Calculated properties

With ωB97X-D3(BJ), we obtain for the association complex formed by RhH(CO)4 and AlCl3 in the gas phase before they exchange ligands to yield RhCl(CO)4 and AlHCl2 (singlet) a r_Rh–H (bond cleaved in the reaction) of 1.57 Å, a Rh–H Mayer BO (bond cleaved in the reaction) of 0.82, a r_Al–Cl (bond cleaved in the reaction) of 2.13 Å, an Al–Cl Mayer BO (bond cleaved in the reaction) of 1.10, a r(Rh–Cl) for the bond made in the reaction of 3.75 Å and a Mayer bond order of the Rh–Cl bond formed in the reaction of 0.00.
Calculations on gaseous RhHCl⁺ (triplet, rearranged, cation of: chlorohydridorhodium) with ωB97X-D3(BJ) yield a Rh–H separation of 3.031 Å, a Rh–Cl separation of 2.462 Å and a Cl–Rh–H angle of 24 deg.
With ωB97X-D3(BJ), we obtain for the gas-phase ligand-exchange reaction RhF$_6$ + AlH(CH$_3$)$_2$ → RhHF$_5$ + Al(CH$_3$)$_2$F (remark: a species has a lower, rearranged form) a length of the newly formed Rh–H bond in the first product of 1.55 Å, a MBO of the newly formed Rh–H bond in product 1 of 0.82 and a q_Rh (Hirshfeld, product 1) of 0.92 e.
Calculations on the reactant complex of the gas-phase oxidative addition Rh(acac) + SiH2Cl2 → Rh(SiH2Cl)(acac)Cl (triplet; acac: acetylacetonate) with ωB97X-D3(BJ) yield a r_Rh–H (extra reactant–reactant bond) of 1.69 Å, a Rh–H Mayer BO (additional inter-reactant bond) of 0.48, a Σq_Hirshfeld (atoms of reactant 1) of 0.04 e and a net spin population (α − β) on the first reactant moiety of 1.87.
Calculations on gaseous RhH(CO)4⁺ (doublet, cation of: tetracarbonylhydridorhodium) with ωB97X-D3(BJ) yield a Rh–H separation of 1.556 Å, a minimum Rh–C distance between central atom and ligand of 1.997 Å, a longest Rh(center)–C(ligand) distance of 2.098 Å, a smallest carbon–rhodium–carbon angle of 96 deg, a widest C–Rh–C angle of 159 deg and a min ∠C-Rh-H of 82 deg.